First-principles data

USeO5 (No. 11); rVV10; m_h* (harmonic average over directions) 2.535 m_0